## zinc blende BN, point defect V_{B}, defect charge 0, electron spin 3/2, local symmetry close to Td
PBEsol on HSE06 geometries results
net spin on all the B atoms: 0.05 electrons
net spin on all the N atoms: 2.95 electrons

## the reaction SiCl2F2* → SiClF2* + Cl* on Si-terminated Mo3Si(110)
harmonic transition-state theory on optB88-vdW//rev-vdW-DF2 results
remark: the same calculation in rev-vdW-DF2 missed its lab check on barriers; DFT didn't follow the whole path
log10 of the forward rate constant in s⁻¹ (200 °C): 8.2
log10 of the forward rate constant in s⁻¹ (300 °C): 8.8
log10 of the forward rate constant in s⁻¹ (400 °C): 9.3
log10 of the backward rate constant in s⁻¹ (300 °C, per site at unit coverages): 0.6
log10 of the reaction probability per collision from the gas (300 °C): -3.7

## CuAu-ordered GaAlAs2 (space group P-4m2), interstitial Si, an ordered alloy, with the pure elements as reservoirs
HSE06 results
remark: a lower state may be missing; not checked against measurements
formation energy with Fermi level in mid gap: 3.97 eV
most stable charge with Fermi level in mid gap: 2 e
formation energy with Fermi level at valence band top (charge +2): 2.12 eV
formation energy with Fermi level at valence band top (charge 0): 3.98 eV

## wurtzite Al0.75Sc0.25N with substitutional Be on 12.5% of cations, charge-compensated by N vacancies on 4.17% of the N sublattice, σ = 0, single SQS configuration, Al30Sc12Be6N46
PBEsol results
remark: the same calculation in HSE06 missed its lab check
calculated band gap (counting any defect levels): 2.18 eV

## B-doped wurtzite GaN with B on 16.7% of cation sites, (0001) film, +2% epitaxial strain, one Ga40B8N48 SQS supercell
LDA results
remark: not checked against measurements
longitudinal sound speed along c at open circuit: 8.46 km/s

## gas-phase electron-impact dissociative ionization CHClI2 + e⁻ → I⁺ + CHClI + 2e⁻
B2GP-PLYP-D3(BJ)//ωB97X-D3(BJ) results
remark: this method's mean absolute error is over its lab check's limit
thermochemical threshold energy at 0 K: 12.15 eV

## In-doped wurtzite AlN with In on 25% of cation sites, σ = 0, single SQS configuration, Al36In12N48
LDA results
remark: the same calculation in r2SCAN+rVV10 missed its lab check
electromechanical coupling kt²: 6.0 %

## reaction Ru(C2H5)* + O* → Ru(CH3CH)* + OH* on the Ru(10-11) surface
harmonic transition-state theory on rev-vdW-DF2 results
remark: this method missed its lab check on barriers; the barrier may be too low, as DFT didn't follow the whole path
log10 of the forward rate constant in s⁻¹ (200 °C, per site at unit coverages): -1.7
log10 of the forward rate constant in s⁻¹ (300 °C, per site at unit coverages): 0.8
log10 of the forward rate constant in s⁻¹ (400 °C, per site at unit coverages): 2.6
log10 of the backward rate constant in s⁻¹ (300 °C, per site at unit coverages): 4.8

## Al3Sc (space group Pm-3m, no. 221), point defect C_{i}
LAK + defect scattering theory results
remark: not checked against measurements
residual resistivity in the dilute limit: 13.9 μΩ cm per at.%

## amorphous In-Zn oxide (In:Zn = 1:5), Zn atom (bonded to 4 O; 3.95 Å from the defect) at an O vacancy holding one H (charge +1; as H on metal; the missing O was bonded to 4 Zn; nearest metals Zn at 2.0 Å, Zn at 2.1 Å, Zn at 2.2 Å, Zn at 2.6 Å and Zn at 3.6 Å)
HSE06 on r2SCAN geometries results
remark: such values missed their lab check; a learned potential made the glass; includes a lasting rearrangement of the glass
quadrupole coupling C_Q of ⁶⁷Zn: -22.2 MHz

## clean Mo(110), reaction Hf(OtBu)4 → Hf(OtBu)3* + OtBu* (Hf(OtBu)4 = tetrakis(tert-butoxo)hafnium), in-plane cell area 1.54 nm²
optB88-vdW//r2SCAN+rVV10 results
remark: not checked against measurements
reaction energy (from the separated reactants to the adsorbed products, with the surface annealed): -3.45 eV

## substrate-free Hf0.5Zr0.5O2 film 2 cation layers thick, cut parallel to the (101) plane of the tetragonal P42/nmc crystal, indices based on a 3.6 × 3.6 × 5.2 Å unit cell, layered Hf/Zr ordering, 4 adsorbed H2O per face, 45 Å² surface cell
r2SCAN+rVV10 results
remark: not checked against measurements
effective coordination number in cation layer 1 (counted from the surface, mean of both faces): 5.85